First-principles data

## gas-phase reaction SbH2(NEt2) → SbH + HNEt2
PBE0-D3(BJ) results
remark: not checked against measurements; the products need a change of spin
activation enthalpy at 298 K (one step): 153.3 kJ/mol
activation entropy at 298 K and 1 bar (one step): -2 J/(mol K)

## the gas-phase ligand exchange MoF5 + Si2H6 → MoHF4 + SiH3SiH2F
PBE0-D3(BJ)//ωB97X-D3(BJ) (ωB97X-V for some structures) results
remark: not checked against measurements
activation enthalpy at 298 K (from separated reactants, doublet path): 40.5 kJ/mol

## the gas-phase reaction Si(NEt2)4 + H2S → Si(NEt2)3(SH) + HNEt2
PBE0-D3(BJ) results
remark: not checked against measurements; the barrier from the reactants' complex may be much higher
activation enthalpy at 298 K (one step, from separated reactants): 164.6 kJ/mol
activation entropy at 298 K and 1 bar (one step, from separated reactants): -179 J/(mol K)

## gas-phase reaction between MoO2F2 and HI yielding the addition product MoO(OH)F2I
PBE0-D3(BJ)//ωB97X-D3(BJ) results
remark: not checked against measurements
activation enthalpy at 298 K (from separated reactants, singlet path): 43.2 kJ/mol

## gas-phase reaction TiCl4 + SiH4 → TiHCl3 + SiH3Cl
PBE0-D3(BJ) results
remark: not checked against measurements
activation enthalpy at 298 K (one step, from separated reactants): 114.7 kJ/mol
activation entropy at 298 K and 1 bar (one step, from separated reactants): -115 J/(mol K)

## the gas-phase abstraction Hf(N(CH3)2)4 + H → Hf(CH3NCH2)(N(CH3)2)3 + H2
PW6B95-D3(BJ)//ωB97X-D3(BJ) results
remark: the same calculation in ωB97M-V missed its lab check on activation energies
activation enthalpy at 298 K (from separated reactants, doublet path): -1.2 kJ/mol

## gas-phase reaction ScBr3 + H2O → ScBr2(OH) + HBr
ωB97M-V//PBE0-D3(BJ) results
remark: not checked against measurements; the saddle lies below the separated products; the reactants first form a complex; the barrier from the reactants' complex may be much higher
activation enthalpy at 298 K (one step, from separated reactants): -26.6 kJ/mol
Gibbs energy of activation at 298 K and 1 bar (one step, from separated reactants): 10 kJ/mol
Gibbs energy of activation at 500 K and 1 bar (one step, from separated reactants): 35 kJ/mol
Gibbs energy of activation at 700 K and 1 bar (one step, from separated reactants): 60 kJ/mol

## gas-phase reaction BMe2(NHiPr) → BHMe2 + HN=CMe2
CCSD(T)//PBE0-D3(BJ) results
remark: not checked against measurements
activation enthalpy at 298 K (one step): 220.2 kJ/mol

## gas-phase reaction Mo(NMe2)5 → MoH(NMe2)4 + MeN=CH2
r²SCAN-D4//PBE0-D3(BJ) results
remark: not checked against measurements; the saddle lies below the separated products
activation enthalpy at 298 K (one step): 124.1 kJ/mol

## gas-phase reaction Mo(NEt2)6 + NH3 → Mo(NH2)(NEt2)5 + HNEt2
r²SCAN-D4//PBE0-D3(BJ) results
remark: not checked against measurements; a species has a lower, rearranged form; the barrier from the reactants' complex may be much higher
activation enthalpy at 298 K (one step, from separated reactants): 278.7 kJ/mol

## gas-phase reaction SnI4 + HF → SnFI3 + HI
ωB97M-V//PBE0-D3(BJ) results
remark: not checked against measurements; the barrier from the reactants' complex may be much higher
activation enthalpy at 298 K (one step, from separated reactants): 87.5 kJ/mol
Gibbs energy of activation at 298 K and 1 bar (one step, from separated reactants): 125 kJ/mol
Gibbs energy of activation at 500 K and 1 bar (one step, from separated reactants): 151 kJ/mol
Gibbs energy of activation at 700 K and 1 bar (one step, from separated reactants): 178 kJ/mol

## the gas-phase reaction SiH3Cl → SiH2 + HCl
r²SCAN+rVV10//ωB97M-V results
remark: the same calculation in ωB97M-V missed its lab check on main-group barriers; the saddle lies below the separated products
activation enthalpy at 298 K (one step): 290.3 kJ/mol